When BaCo(SeO3)2 [No. 15] is calculated with r²SCAN+U, the formation energy relative to the convex hull is 44 meV/atom and the density is 4.52 g cm⁻³.